| crystal | space group | system | method | result | experimental value |
|---|---|---|---|---|---|
| CaLaNi4 | R-3m | - | r²SCAN | volumetric mass density 7.34 g cm⁻³; energy above the lowest-energy combination of other phases 15 meV atom⁻¹; cohesive energy E_c 4.30 eV/atom; density of states at the Fermi level 0.81 per eV per atom | - |
| Cd3Zn2Cl10 | R-3m | - | r2SCAN+rVV10 | volumetric mass density 3.12 g cm⁻³; energy above the lowest-energy combination of other phases 113 meV atom⁻¹; cohesive energy E_c 2.68 eV/atom | - |
| AuPt₇O₁₆ | P1̄ | - | r²SCAN | volumetric mass density 11.59 g cm⁻³; energy above the lowest-energy combination of other phases 43 meV atom⁻¹; cohesive energy E_c 4.18 eV/atom | - |
| BaTlOBr | P2₁/m | - | rev-vdW-DF2 | volumetric mass density 6.88 g cm⁻³ | - |
| Ir₂PaK | Fm3̄m | - | r²SCAN | volumetric mass density 13.39 g cm⁻³; energy above the lowest-energy combination of other phases 817 meV atom⁻¹; cohesive energy E_c 5.24 eV/atom; density of states at the Fermi level 0.46 per eV per atom | - |
| CaSiN2 | P212121 | - | r²SCAN | volumetric mass density 3.35 g cm⁻³; energy above the lowest-energy combination of other phases -52 meV atom⁻¹; cohesive energy E_c 5.51 eV/atom | - |
| DyNiIn | P-62m | - | r²SCAN | volumetric mass density 9.38 g cm⁻³; energy above the lowest-energy combination of other phases 5 meV atom⁻¹; density of states at the Fermi level 0.83 per eV per atom | - |
| NaAlPo2 | I4/mcm | - | r2SCAN+rVV10 | volumetric mass density 6.28 g cm⁻³; energy above the lowest-energy combination of other phases -32 meV atom⁻¹; cohesive energy E_c 3.02 eV/atom | - |
| AuPS4 | C2 | - | optB86b-vdW | volumetric mass density 4.10 g cm⁻³; energy above the lowest-energy combination of other phases 15 meV atom⁻¹ | - |
| PtAcLu | I4/mmm | - | r²SCAN | volumetric mass density 11.83 g cm⁻³; energy above the lowest-energy combination of other phases 63 meV atom⁻¹; cohesive energy E_c 5.42 eV/atom; density of states at the Fermi level 0.86 per eV per atom | - |
| YRe2 | Fd-3m | - | PBE | volumetric mass density 13.57 g cm⁻³; energy above the lowest-energy combination of other phases 27 meV atom⁻¹; cohesive energy E_c 6.80 eV/atom; density of states at the Fermi level 0.82 per eV per atom | - |
| Ga₂MgLa₂O₇ | P4̄2₁m | - | r²SCAN | volumetric mass density 5.33 g cm⁻³; energy above the lowest-energy combination of other phases 59 meV atom⁻¹; cohesive energy E_c 5.84 eV/atom | - |
| Sn₂Ca₂Cs₅Cl₁₃ | I4mm | - | r2SCAN+rVV10 | volumetric mass density 3.26 g cm⁻³; energy above the lowest-energy combination of other phases 18 meV atom⁻¹; cohesive energy E_c 3.67 eV/atom | - |
| CoBrCl | Pmm2 | - | r2SCAN+rVV10 | volumetric mass density 3.80 g cm⁻³; energy above the lowest-energy combination of other phases 48 meV atom⁻¹; cohesive energy E_c 3.40 eV/atom | - |
| BaSc4Au3Sn | P4/nmm | - | r²SCAN | volumetric mass density 7.74 g cm⁻³; energy above the lowest-energy combination of other phases 10 meV atom⁻¹; cohesive energy E_c 4.33 eV/atom; density of states at the Fermi level 0.54 per eV per atom | - |
| K₂VO₆P | P2₁/c | - | r²SCAN | volumetric mass density 2.63 g cm⁻³; energy above the lowest-energy combination of other phases -17 meV atom⁻¹; cohesive energy E_c 5.19 eV/atom | - |
| MoPoO₆ | R3̄ | - | r2SCAN+U | volumetric mass density 6.49 g cm⁻³; energy above the lowest-energy combination of other phases 238 meV atom⁻¹ | - |
| ScGeTe | I4/mmm | - | r2SCAN+rVV10 | volumetric mass density 6.19 g cm⁻³; energy above the lowest-energy combination of other phases 142 meV atom⁻¹; cohesive energy E_c 4.46 eV/atom; density of states at the Fermi level 0.43 per eV per atom | - |
| Ga₁₆Rh₂Ti₄H | I4mm | ISPIN = 1 | r²SCAN | volumetric mass density 7.18 g cm⁻³; cohesive energy E_c 3.71 eV/atom; density of states at the Fermi level 0.353 per eV per atom | - |
| ZrAg₂I₆ | R3̄ | - | r2SCAN+rVV10 | volumetric mass density 5.64 g cm⁻³; cohesive energy E_c 3.04 eV/atom | - |
| VRuN | P3m1 | - | r2SCAN+rVV10 | volumetric mass density 9.03 g cm⁻³; energy above the lowest-energy combination of other phases 137 meV atom⁻¹; cohesive energy E_c 6.29 eV/atom; density of states at the Fermi level 0.42 per eV per atom | - |
| Th2ZnSb2N2 | P-4m2 | - | r²SCAN | volumetric mass density 8.11 g cm⁻³; energy above the lowest-energy combination of other phases 99 meV atom⁻¹; cohesive energy E_c 5.20 eV/atom; density of states at the Fermi level 0.43 per eV per atom | - |
| NiHg | Pm-3m | - | r²SCAN | volumetric mass density 14.31 g cm⁻³; energy above the lowest-energy combination of other phases 234 meV atom⁻¹; cohesive energy E_c 2.33 eV/atom; density of states at the Fermi level 0.58 per eV per atom | NiHg (AuCu (L1_0) type, P4/mmm): density 15.4 g/cm³ (X-ray density, X-ray diffraction) |
| Bi₂GeTe₄ | R3̄m | - | r²SCAN | volumetric mass density 7.05 g cm⁻³; energy above the lowest-energy combination of other phases 36 meV atom⁻¹; cohesive energy E_c 2.69 eV/atom | density 7.512 g/cm³ (trigonal, calculated from X-ray cell) |
| TaZrTe₄ | Cm | - | r2SCAN+rVV10 | volumetric mass density 7.40 g cm⁻³; energy above the lowest-energy combination of other phases 91 meV atom⁻¹; cohesive energy E_c 4.71 eV/atom; density of states at the Fermi level 0.22 per eV per atom | - |
| AlCuI₄ | I4̄ | - | r2SCAN+rVV10 | volumetric mass density 4.68 g cm⁻³; energy above the lowest-energy combination of other phases -24 meV atom⁻¹; cohesive energy E_c 2.86 eV/atom | - |
| In₆PtGe₂O₉ | Fm3̄m | - | r²SCAN | volumetric mass density 7.56 g cm⁻³; energy above the lowest-energy combination of other phases -27 meV atom⁻¹; cohesive energy E_c 4.59 eV/atom | - |
| TbAsS | Cmce | - | r²SCAN | volumetric mass density 7.04 g cm⁻³; energy above the lowest-energy combination of other phases 6 meV atom⁻¹; density of states at the Fermi level 0.00 per eV per atom | - |
| RbTaWO6 | Imma | - | r²SCAN | volumetric mass density 6.53 g cm⁻³; energy above the lowest-energy combination of other phases 10 meV atom⁻¹; cohesive energy E_c 6.44 eV/atom | - |
| Al₂Pd₅Y | I4/mmm | - | r²SCAN | volumetric mass density 8.92 g cm⁻³; energy above the lowest-energy combination of other phases -36 meV atom⁻¹; cohesive energy E_c 4.93 eV/atom; density of states at the Fermi level 0.24 per eV per atom | - |
| H₂O ice X | - | - | r²SCAN | volumetric mass density 2.45 g cm⁻³; energy above the lowest-energy combination of other phases 305 meV atom⁻¹; cohesive energy E_c 3.24 eV/atom | H2O (ice Ih (hexagonal), P63/mmc): density 0.92 g/cm³; H2O (ice, P63/mmc): cohesive energy 977.22 kJ/mol, or 3.3761 eV per atom (270 K, enthalpy of atomisation from thermochemical data) |
| ordered LaOI₀.₅Cl₀.₅ | P4mm | - | r²SCAN | volumetric mass density 5.62 g cm⁻³; energy above the lowest-energy combination of other phases 23 meV atom⁻¹; cohesive energy E_c 5.95 eV/atom | - |